Calculated properties

With r²SCAN, we obtain for hexagonal Yb2Cu4As3 (No. 189) a resistivity times mean free path along worst axis of 55.0 ×10⁻¹⁶ Ω m².